methylated amorphous SiO2 with 2.8 × 10¹⁴ Si-CH3/cm² and 1.4 × 10¹⁴ OH/cm² (SiOCH model), hydridodimethylaluminium adsorbed, 1.45 nm² cell, gas at 10 Pa / transition-state theory on optB88-vdW//r²SCAN+rVV10 (remark: not checked against measurements; one patch of a glass that a learned potential made; the slab may have a lower form) / log10(θ) at adsorption-desorption equilibrium for the intact molecule, 250 °C, reactions ignored: -3.3
non-crystalline Si3N4 with 4.3 NH2 and 4.3 NH groups per square nanometre and MoCl4 grafted onto N by reaction of MoCl5 with a surface N-H group (HCl released), H2 adsorbed, 1.16 nm² cell, gas at 10 Pa / transition-state theory on optB88-vdW//r²SCAN+rVV10 (remark: not checked against measurements; one patch of a glass that a learned potential made; the precursor's own reaction is doubtful; the slab has a lower form) / log10(θ) at adsorption-desorption equilibrium for the intact molecule, 250 °C, reactions ignored: -7.2
clean TiN(100), butyltrihydroxysilane adsorbed, 1.16 nm² cell, gas at 10 Pa / transition-state theory on r²SCAN+rVV10 (remark: not checked against measurements) / log10(θ) at adsorption-desorption equilibrium for the intact molecule, 250 °C, reactions ignored: 0.0
bare W(110), methoxo(methyl)bis(methylcyclopentadienyl)hafnium adsorbed on a full inhibitor layer of trimethoxy(propyl)silane (bound by Si(nPr)(OMe)3 → SiC5H13O2* + CH2O* + ½ H2; 2.0 per nm²), 1.48 nm² cell, gas at 10 Pa / transition-state theory on rev-vdW-DF2//r²SCAN+rVV10 (remark: not checked against measurements; with estimated vibrations) / log10(θ) at adsorption-desorption equilibrium for the intact molecule, 250 °C, reactions ignored: -6.0
4H-SiC(0001) with 1 ML of H (one atop each surface Si), bis(cyclopentadienyl)ruthenium adsorbed, 0.98 nm² cell, gas at 10 Pa / transition-state theory on HSE06-D3(BJ)//r²SCAN+rVV10 (remark: not checked against measurements; on the hexagonally stacked one of this polytype's two terraces) / log10(θ) at adsorption-desorption equilibrium for the intact molecule, 250 °C, reactions ignored: -7.7
amorphous TiO2 film surface with an areal OH density of 4.1/nm², H2O adsorbed on a full inhibitor layer of trimethoxy(propyl)silane (bound by Si(nPr)(OMe)3 + H* → SiC5H13O2* + CH4O; 2.0 per nm²), 1.46 nm² cell, gas at 10 Pa / transition-state theory on optB88-vdW//r²SCAN+rVV10 (remark: r2SCAN+rVV10 missed its lab check on layers' densities and losses; one patch of a glass that a learned potential made; the reference surface relaxed to a lower form) / log10(θ) at adsorption-desorption equilibrium for the intact molecule, 250 °C, reactions ignored: -4.5
amorphous Al2O3 film surface with an areal OH density of 7.2/nm², MoF6 adsorbed on a full inhibitor layer of (dimethylamino)trimethylsilane (bound by SiMe3(NMe2) + H* → SiC3H9* + C2H7N; 2.7 per nm²), less one molecule per cell,, 1.11 nm² cell, gas at 10 Pa / transition-state theory on r²SCAN+rVV10 (remark: not checked against measurements; one patch of a glass that a learned potential made; the slab has a lower form; with estimated vibrations) / log10(θ) at adsorption-desorption equilibrium for the intact molecule, 400 °C, reactions ignored: -6.2
bare Mo(110), MoCl5 adsorbed on a full inhibitor layer of diethyl disulfide (bound by Et2S2 → 2 C2H5S*; 2.6 per nm²), 1.54 nm² cell, gas at 10 Pa / transition-state theory on rev-vdW-DF2//r²SCAN+rVV10 (remark: not checked against measurements; the adsorbed precursor is ionized, so this holds only at about one per cell; with estimated vibrations) / log10(θ) at adsorption-desorption equilibrium for the intact molecule, 400 °C, reactions ignored: -0.1
AlN(0001), with NH2 on three in four of the top Al atoms and NH3 on the rest, tetrakis(dimethylamido)hafnium adsorbed, 1.00 nm² cell, gas at 10 Pa / transition-state theory on r²SCAN+rVV10 (remark: not checked against measurements; the polar slab has an unscreened field) / log10(θ) at adsorption-desorption equilibrium for the intact molecule, 250 °C, reactions ignored: -9.3
amorphous HfO2 film surface with an areal OH density of 6.7/nm², HfCl4 adsorbed on a full inhibitor layer of 3-hexyne (bound by hexyne + H* → C6H11*; 2.5 per nm²), less one molecule per cell,, 1.19 nm² cell, gas at 10 Pa / transition-state theory on ωB97M-V//r²SCAN+rVV10 (remark: not checked against measurements; one patch of a glass that a learned potential made; with estimated vibrations) / log10(θ) at adsorption-desorption equilibrium for the intact molecule, 250 °C, reactions ignored: 0.0
(2×1)-reconstructed Si0.5Ge0.5(100) with each dimer atom capped by one H, Si2H6 adsorbed, 1.22 nm² cell, gas at 10 Pa / transition-state theory on ωB97M-V//r²SCAN+rVV10 (remark: not checked against measurements; one random arrangement of the alloy) / log10(θ) at adsorption-desorption equilibrium for the intact molecule, 250 °C, reactions ignored: -7.3
bare Cu(111) surface, MoCl5 adsorbed on a full inhibitor layer of acetylacetone (enol) (bound by Hacac → C5H7O2* + ½ H2; 2.7 per nm²), 1.48 nm² cell, gas at 10 Pa / transition-state theory on rev-vdW-DF2//r²SCAN+rVV10 (remark: not checked against measurements; the inhibitors move aside, over an unknown barrier; with estimated vibrations) / log10(θ) at adsorption-desorption equilibrium for the intact molecule, 400 °C, reactions ignored: 0.0
Cu2O(100) with 5.6 bridging OH per nm² (a model of copper's native oxide), carrying the product of O-H* + MoCl5 → O-MoCl4* + HCl, H2 adsorbed, 1.43 nm² cell, gas at 10 Pa / transition-state theory on rev-vdW-DF2//r²SCAN+rVV10 (remark: not checked against measurements) / log10(θ) at adsorption-desorption equilibrium for the intact molecule, 250 °C, reactions ignored: -9.6
amorphous WO3 with 4.1 OH per nm² (a model of tungsten's native oxide), MoO2Cl2 adsorbed on a full inhibitor layer of ethanol (bound by EtOH + OH* → C2H5O* + H2O; 3.4 per nm²), 1.46 nm² cell, gas at 10 Pa / transition-state theory on optB88-vdW//r²SCAN+rVV10 (remark: not checked against measurements; one patch of a glass that a learned potential made; with estimated vibrations) / log10(θ) at adsorption-desorption equilibrium for the intact molecule, 400 °C, reactions ignored: -7.1
amorphous Ta2O5 film surface with an areal OH density of 4.7/nm², MoO2Cl2 adsorbed on a full inhibitor layer of ethanol (bound by EtOH + OH* → C2H5O* + H2O; 4.7 per nm²), 1.27 nm² cell, gas at 10 Pa / transition-state theory on r²SCAN+rVV10 (remark: not checked against measurements; one patch of a glass that a learned potential made; the slab has a lower form; with estimated vibrations) / log10(θ) at adsorption-desorption equilibrium for the intact molecule, 400 °C, reactions ignored: -8.2
Si(110), with one H on each top Si atom, SiCl4 adsorbed, 1.25 nm² cell, gas at 10 Pa / transition-state theory on optB88-vdW//r²SCAN+rVV10 (remark: not checked against measurements) / log10(θ) at adsorption-desorption equilibrium for the intact molecule, 250 °C, reactions ignored: -8.4